Simulation summary

Compound, Space group, Functional, Remark, Result
TaF5, "C2/m, #12", rev-vdW-DF2, has imaginary modes, nearest-neighbour F-F distance 2.643 Å; d_min(F-Ta) 1.847 Å
PdF4, "Fdd2, #43", rev-vdW-DF2, -, nearest-neighbour F-F distance 2.710 Å; d_min(F-Pd) 1.862 Å
PdF3, "R-3c, #167", rev-vdW-DF2, open d shells are described poorly without a U, nearest-neighbour F-F distance 2.836 Å; d_min(F-Pd) 2.025 Å
TiF2, "Fm-3m, #225", rev-vdW-DF2, open d shells are described poorly without a U, nearest-neighbour F-F distance 2.573 Å; d_min(F-Ti) 2.229 Å